{"compound": "HfO2", "space_group": "Pca21", "system": "F on O's site next to N on O's site, charge +1, spin 1/2, on the O site with 3 Hf at a mean 2.10 Å and the O site with 3 Hf at a mean 2.10 Å, about C1 symmetry, nucleus: O with 4 Hf at 2.12 to 2.24 Å, 2.79 Å from the atom with the most spin", "method": "r²SCAN on HSE06 geometries", "remark": "the electron may be partly the host's own", "electric quadrupole interaction constant eQV_zz/h of O-17 [MHz]": -1.58, "integrated spin magnetization in the atom's Voronoi volume [electrons]": 0.025}
{"compound": "sapphire (Al2O3)", "system": "zirconium–zinc defect pair (ZrAl–ZnAl), charge +1, spin 1/2, about C1 symmetry, nucleus: O with 3 Al at 1.86 to 2.02 Å, with the most spin", "method": "r²SCAN on HSE06 geometries", "electric quadrupole interaction constant eQV_zz/h of O-17 [MHz]": -9.50, "integrated spin magnetization in the atom's Voronoi volume [electrons]": 0.567}
{"compound": "monoclinic ZrO2", "space_group": "#14", "system": "nitrogen–carbon defect pair (NO–CO), charge +2, spin 1/2, on the O site with 3 Zr at a mean 2.09 Å and the O site with 3 Zr at a mean 2.09 Å, about C1 symmetry, nucleus: O with 4 Zr at 2.13 to 2.29 Å, 2.61 Å from the atom with the most spin", "method": "r²SCAN on HSE06 geometries", "electric quadrupole interaction constant eQV_zz/h of O-17 [MHz]": -0.91, "integrated spin magnetization in the atom's Voronoi volume [electrons]": 0.020}
{"compound": "ordered Hf0.5Zr0.5O2", "space_group": "#7", "system": "hydrogen–aluminum defect pair (H_i–Al_Zr), polar orthorhombic phase, Hf and Zr in alternate (001) planes, charge +1, spin 1/2, about C1 symmetry, nucleus: O with 2 Zr at 2.09 to 2.21 Å, 1 Hf at 2.19 Å and 1 O at 2.28 Å, 2.28 Å from the atom with the most spin", "method": "r²SCAN on HSE06 geometries", "remark": "a lower, rearranged state exists", "electric quadrupole interaction constant eQV_zz/h of O-17 [MHz]": -4.52, "integrated spin magnetization in the atom's Voronoi volume [electrons]": 0.341}
{"compound": "MgO", "space_group": "Fm-3m", "system": "Au on Mg's site, charge 0, spin 1/2, about D4h symmetry, nucleus: O with 5 Mg at 1.93 to 2.10 Å and 1 Au at 2.36 Å, 2.36 Å from the atom with the most spin, mean of 2 alike", "method": "r²SCAN on HSE06 geometries", "electric quadrupole interaction constant eQV_zz/h of O-17 [MHz]": 0.12, "integrated spin magnetization in the atom's Voronoi volume [electrons]": -0.014}